Within PBEsol, L12 NiPd3 is found to have a cell volume per atom of 13.6 Å³ per atom.
A Br dopant on an I site in NaCl-type LiI (on 1 of 16 sublattice sites) was studied in r2SCAN, where its theoretical largest eigenvalue gap in the neighborhood of the Fermi level equals 4.975 eV and its theoretical energy gap between occupied and unoccupied states equals 4.975 eV. Experiment gives undoped LiI (rock salt, Fm-3m) a band gap of 6.1 eV (mostly low-temperature values).
Within AM05, a (10-10)-oriented surface of TaN in P-62m (slab thickness = 7.5 Å) is found to have a WF of 3.85 eV. Measurements on TaN (phase not stated) find a work function of 4.3 eV (film, approximate, gate metal).
A film, in (110) orientation, of MnCoPtNi (film thickness ~8 Å, plane indexed on the ordered lattice, W replacing the outermost Mn atoms) was studied in AM05, where its net magnetization equals 0.75 μB per atom.
A (0001)-oriented surface of α-Ga2O3 (slab thickness = 9.0 Å) was studied in rev-vdW-DF2, where its ionization potential (IP) equals 6.96 eV.
Within HSE06, a (11-20)-oriented surface of MgPbSSe in R3m (slab thickness = 6.1 Å) is found to have an EA of 3.59 eV.
A (100)-oriented surface of ordered ZnSe0.2Te0.8 in I-4 (slab thickness = 14.2 Å) was studied in PBEsol, where its EA equals 4.04 eV.
Within PBE0@PBE, a 2D sheet of BiSb3Se2Te4 in Cm (thickness of 2 layers) (remark: doubtful) is found to have an EA of 4.06 eV.
A Zn dopant on a Ga site in a sheet of ordered In0.5Ga0.5Te (on 1 of 9 sublattice sites) was studied in PBEsol, where its unit cell dimension a equals 4.183 Å, its thickness d from the bottommost to the topmost atom equals 5.307 Å, its average distance from the impurity site to the 4 nearest atoms equals 2.637 Å and its areal strain based on area per atom equals 0.845 %.
A 2D sheet of beta-ZrNCl (1L) was studied in r²SCAN+rVV10, where its ionization potential (IP) equals 6.93 eV.
Within r²SCAN+rVV10, neutral interstitial N in Hf7TiC4N4 in Pmm2 (32-atom cell, chemical potentials of the pure elements) (remark: doubtful: it includes the strain energy of another functional's geometry) is found to have a formation enthalpy of 2.84 eV.
The (0001) surface of Pt2Bi3Sb in R-3 (11.9 Å film) was studied in LDA (remark: doubtful: it includes the strain energy of another functional's geometry), where its surface formation energy equals 1.25 J m-2.
Ti3Pt3Ge2Si in I-4m2 was studied in PBE (remark: doubtful), where its electron effective mass equals 0.55 m_e.
A (110)-oriented surface of ScTaFe in Fmmm (slab thickness = 9.0 Å) was studied in PBE (remark: doubtful: it includes the strain energy of another functional's geometry), where its surface formation energy equals 2.12 J m-2.
Within CHGNet 0.3.0 (machine-learned potential), NiHfO3 in R-3 is found to have a VRH shear modulus G of 52.58 GPa, a VRH-averaged elastic modulus E of 139.8 GPa, an elastic stiffness c11 of 237.5 GPa, an elastic stiffness c12 of 124.2 GPa, an elastic stiffness c13 of 89.49 GPa and an elastic stiffness c33 of 172.8 GPa.
Within PBE, a (001)-oriented surface of BaSiN2 in Cmce (slab thickness = 7.7 Å) is found to have an ionization potential (IP) of 2.98 eV.